GGA-PBE predicts that EuPdPtAs2 (P4/nmm) (+1.5% isotropic strain within the (001) plane) has a net spin moment of 1.36 Bohr magnetons per atom.

rev-vdW-DF2 gives GeBi2Sb2Te7 (P3m1) (-2.4% isotropic strain within the (0001) plane) a lattice strain perpendicular to the (0001) planes of 2.637 %.

r²SCAN predicts that LaYCu2Sb4 (P4mm) (+1.2% strain applied along the [100] axis) has a volume of 24.1 Å3/atom.

GGA-PBE predicts that AuZnGaAs2 (P2/m) has a crystallographic density Dx of 7.727 g/cm^3, an average distance from each atom to its closest neighbor of 2.676 angstrom, a cell length a of 4.041 angstrom, a b-axis lattice constant of 4.009 angstrom, a c-axis lattice parameter of 6.564 angstrom and a lattice parameter β (conventional cell) of 103.1 deg.

LDA predicts that KRbSn2O3 (R-3m) (+0.8% isotropic strain within the (0001) plane) has a lattice strain perpendicular to the (0001) planes of -0.192 %.

GGA-PBE predicts that CaGaGeH (P3m1) has a lowest ω_opt(Γ) (< 0 if imaginary) of 135.0 cm^-1.

r²SCAN gives VWSi4 (C2/m) (+2% uniaxial strain along [010]) a maximum first-shell W–neighbour separation r_max of 2.619 angstrom and a mean strain normal to the load axis of -0.545 %.

LDA predicts that Pb7Ge3Sn4 (R3m) (at a pressure of 1.5 GPa) has a DOS near EF (about ±0.4 eV) of 0.150 states/eV per atom.

WC predicts that CuTaCo2 (P4/mmm) has a net spin moment of 0.00 Bohr magnetons per atom.

GGA-PBE predicts that GaAlNP (Pmm2) (remark: doubtful) has a DOS near EF (about ±0.2 eV) of 0.039 states/eV per atom.

PET-OMat-S (machine-learned potential) gives In3Ga2AlP6 (P3m1) a volume of 23.6 Å3/atom.

GGA-PBEsol gives NiCo3 (Pm-3m) a ⟨vF⟩ of 2.904 10⁵ m/s, a shear modulus (VRH average) of 119.6 GPa, a c44 of 168.1 GPa, a maximum spin magnetic moment on a single atom of 1.649 μ_B, a transverse sound velocity vt of the polycrystalline aggregate of 3.564 km s⁻¹ and an elastic Debye temperature θD of 542.2 K.